Simulation summary

1. the gas-phase dissociative electron attachment e⁻ + CH3CHF2 → CHF2CH2 + H⁻, parent molecule: 1,1-difluoroethane: B2GP-PLYP-D3(BJ)//ωB97X-D3(BJ) (remark: not checked against measurements) thermochemical onset at 0 K 3.85 eV
2. clean Si(100)-p(2×2) surface with asymmetric dimers, C atom (in CH3; bonded to 3 H, and to Si of the surface) of reacted BMe3 (split into C2H6B (on Si) and CH3 (on Si)), coverage 0.85 per nm²: r2SCAN ΔSCF on r2SCAN+rVV10 geometries (remark: its lab check passed, but had no case like this; other products may be lower) binding energy Eb of the carbon 1s level with respect to the vacuum level of the surface without adsorbates (calibrated to one measured line) 288.89 eV
3. gaseous RuH2(PF3)4: PBE0-D3(BJ) distance from the Ru centre to the nearest P ligand atom 2.212 Å, longest Ru–P coordination bond length at the Ru centre 2.241 Å, ruthenium-hydrogen bond length (central atom to ligand atom) 1.634 Å, partial charge on the central Ru from intrinsic atomic orbitals -0.14 e, q_Bader of the central Ru 0.10 e
4. Al2O3 layer on the (0001) surface of Al0.25Ga0.75N, N atom (bonded to 1 Al at 1.90 Å and 3 Ga at 1.95 to 1.96 Å; 6.1 Å into the Al0.25Ga0.75N from the interface at the N face (000-1) of Al0.25Ga0.75N) in a stack: r2SCAN ΔSCF on HSE06 geometries (remark: atoms' shifts narrowly missed their lab check; one small model of the interface; the glass has partly ordered) N 1s CLS vs. mean BE inside Al0.25Ga0.75N 0.00 eV
5. B2 MgTl (Pm-3m), r2SCAN structure: LAK + Boltzmann transport with a constant mean free path (remark: the same calculation in r2SCAN missed its lab check) ordinary low-field Hall coefficient RH at 295 K (negative for electrons) -0.762 ×10⁻¹⁰ m³/C
6. 4H-silicon carbide, Co hopping between interstitial positions, path: the lowest for long-range travel within one plane, charge 0: r²SCAN (remark: the supercell may bias an open shell's anisotropy; not checked against measurements) slope of migration energy vs. tensile biaxial strain in the (001) plane -133 meV/%, lowest (signed) strain coefficient of the migration energy among orientations, under uniaxial tension along [100] -123 meV/%, max. dE_m/dε over orientations (uniaxial stress ∥ [100], tensile ε > 0) 28 meV/%
7. one Ti atom on a free-standing h-BN sheet, one layer thick, with a 21.8° grain boundary built from 5-7 dislocation cores with N-N bonds: HSE06+rVV10 on r2SCAN+rVV10 geometries (remark: the same calculation in r2SCAN+rVV10 missed its lab check; a lower path may be missing; the highest hop lies on one face, not in the crossing) ETS (through-sheet penetration, free atom = 0) -0.16 eV, energy difference between the penetration transition state and an adatom on the pristine sheet, positive if the transition state is higher 0.54 eV
8. gaseous [InCl2(NH2)]2: PBE0-D3(BJ) d_In-Cl (central atom-ligand bond) 2.320 Å, d_In-N (central atom-ligand bond) 2.184 Å, q(In) of the central atom, IAO 1.04 e, net Bader charge on the In center 1.67 e, M···M distance (M = central atom) 3.238 Å
9. perovskite phase of LaLuO3, (001) film at +3% biaxial strain, space group P21/m, pseudocubic axes a ≤ b, single domain at 0 K and fixed strain: DFT-LDA (remark: not checked against measurements) directionally averaged static relative permittivity εr 35.2, through-thickness static relative permittivity 24.2, zero-frequency relative permittivity along a 37.2, static relative permittivity along the b axis 44.2, c-axis static dielectric constant 24.2
10. bare (111) face of Pt, one impact of a neutral 6.8 eV Xe atom, incident at 45° from the normal, on a line that passes 1.34 Å from Pt at the top and 1.03 Å from Pt at the top, slab at 0 K: r2SCAN molecular dynamics (remark: one trajectory, not a mean) maximum penetration depth of Xe below the topmost surface atom (negative if above it) -1.74 Å, minimum over time of the distance from the projectile to the nearest Pt atom 2.24 Å, maximum E_recoil over all Pt atoms of the slab 1.23 eV
11. gaseous TaCl5(SMe2), name: pentachloro(dimethyl sulfide)tantalum: ωB97M-V without VV10//ωB97X-D3(BJ) (remark: not checked against measurements) mean electronic polarisability at zero frequency 24.4 Å^3
12. initially unpassivated iridium (111) surface with hydrogen adsorbed to an areal density of 11.8 atoms/nm², reaction H(g) → H(surface), 0.76 nm² cell: r2SCAN+rVV10 (remark: this method missed its lab check) mean differential reaction energy over the range from zero to this coverage -2.85 eV
13. M-phase (P21/c) Hf0.5Zr0.5O2 (-101) film with 8 layers of metal ions and vacuum on both sides, Hf and Zr in alternate planes, with 3 NH3 taken up on each face per 35 Å² cell: one-shot HSE06 on r2SCAN+rVV10 orbitals and geometries (remark: not checked against measurements; some molecules are loosely bound and turn easily; sensitive to the arrangement of H; the k-mesh can miss a band edge) χ (bulk CBM, two-surface average) 0.15 eV
14. dissociation of adsorbed CHCHCHCCH into adsorbed CHCHCH and CHC on the Si-terminated NiSi2(111) surface: rev-vdW-DF2 (remark: this method missed its lab check) forward barrier Ea,fwd, referenced to the adsorbed reactant 1.30 eV
15. amorphous InGaZnO4, O atom (bonded to 1 In and 2 Zn; 3.06 Å from the defect) at an O vacancy (charge 0; the missing O was bonded to 3 In and 1 Ga; nearest metals In at 1.5 Å, In at 2.1 Å, Ga at 2.5 Å, In at 2.8 Å and Ga at 3.5 Å): r²SCAN (remark: such values missed their lab check; a learned potential made the glass) oxygen-17 quadrupolar coupling C_Q -2.94 MHz, asymmetry ηQ of the quadrupole coupling tensor 0.64
16. hydroxylated monoclinic HfO2(-111), with 2.3 terminal OH and 2.3 bridging OH per nm², reaction O-H* + AlMe2(OiPr) → O-AlMe(OiPr)* + CH4 (first ligand exchange), 1.31 nm² cell: transition-state theory on rev-vdW-DF2//r2SCAN+rVV10 (remark: r2SCAN+rVV10 missed its lab check on barriers) log10 of the rate constant (s⁻¹) for reaction from the adsorbed state at 100 °C 6.4, log10 of the rate constant (s⁻¹) for reaction from the adsorbed state at 200 °C 7.8, log10 of the rate constant (s⁻¹) for reaction from the adsorbed state at 300 °C 8.7, log10 of the rate constant (s⁻¹) for reaction from the adsorbed state at 400 °C 9.4